Simulation summary

HSE06 run on HfZr₆In (P6̄m2), neutral missing zirconium atom (site 2 of 2), 24-atom supercell, referenced to the pure elements (remark: doubtful: it includes the strain energy of another functional's geometry) finished: formation energy = 2.64 eV